First-principles data

compound & space group & theory & result \\
\hline
rhombohedral Sc₈Ge₃BiTe₄ & R3̄m & r2SCAN meta-GGA & ε″ (interband, 3 eV) 12; ε″ (interband, 5 eV) 7.7 \\
rhombohedral YIn₃Te₄ (yttrium indium telluride) & R3̄m & r2SCAN+rVV10 & ε″ (interband, 0.5 eV) 6.5; ε″ (interband, 0.75 eV) 16; ε″ (interband, 1 eV) 17; ε″ (interband, 1.25 eV) 11; ε″ (interband, 1.5 eV) 10; ε″ (interband, 2 eV) 7.9 \\
tetragonal Ag-Zn compound Ag₅Zn & P4/mmm & r2SCAN meta-GGA & ε″ (interband, 0.5 eV) 43; ε″ (interband, 0.75 eV) 34; ε″ (interband, 1 eV) 9.4; ε″ (interband, 1.25 eV) 6.4; ε″ (interband, 1.5 eV) 6.2; ε″ (interband, 2 eV) 1.9 \\
monoclinic Ba₃Mg₂Bi₂Sb₂ (barium magnesium bismuth antimonide) & C2/m & r2SCAN+rVV10 & ε″ (interband, 3 eV) 16; ε″ (interband, 5 eV) 7.3 \\
orthorhombic Sr-Cu-In compound Sr₃Cu₂In₉ & Immm & r2SCAN meta-GGA & ε″ (interband, 3 eV) 13; ε″ (interband, 5 eV) 4.4 \\
Ti7Al6 & R-3m & r2SCAN meta-GGA & ε″ (interband, 0.5 eV) 57; ε″ (interband, 0.75 eV) 46; ε″ (interband, 1 eV) 47; ε″ (interband, 1.25 eV) 43; ε″ (interband, 1.5 eV) 31; ε″ (interband, 2 eV) 22 \\
trigonal Pt-Cu-Zn compound PtCu₂Zn₃ & P3̄m1 & r2SCAN meta-GGA & ε″ (interband, 0.5 eV) 106; ε″ (interband, 0.75 eV) 33; ε″ (interband, 1 eV) 14; ε″ (interband, 1.25 eV) 9.1; ε″ (interband, 1.5 eV) 6.2; ε″ (interband, 2 eV) 2.9 \\
cubic Mg-Ni-Pd-Ga compound MgNiPdGa & F4̄3m & r2SCAN meta-GGA & ε″ (interband, 3 eV) 7.3; ε″ (interband, 5 eV) 7.0 \\
tetragonal Ti-Mo-Pt compound TiMoPt₂ & P4/mmm & r2SCAN meta-GGA & ε″ (interband, 3 eV) 20; ε″ (interband, 5 eV) 11 \\
NdPtIn & P-62m & r2SCAN meta-GGA & ε″ (interband, 0.5 eV) 58; ε″ (interband, 0.75 eV) 28; ε″ (interband, 1 eV) 21; ε″ (interband, 1.25 eV) 21; ε″ (interband, 1.5 eV) 19; ε″ (interband, 2 eV) 20 \\
orthorhombic Ca-La-Rh compound Ca₂LaRh & Pnma & r2SCAN meta-GGA & ε″ (interband, 0.5 eV) 70; ε″ (interband, 0.75 eV) 42; ε″ (interband, 1 eV) 32; ε″ (interband, 1.25 eV) 23; ε″ (interband, 1.5 eV) 18; ε″ (interband, 2 eV) 13 \\
tetragonal Pt & I4/mmm & r2SCAN meta-GGA & ε″ (interband, 0.5 eV) 55; ε″ (interband, 0.75 eV) 44; ε″ (interband, 1 eV) 33; ε″ (interband, 1.25 eV) 26; ε″ (interband, 1.5 eV) 22; ε″ (interband, 2 eV) 15 \\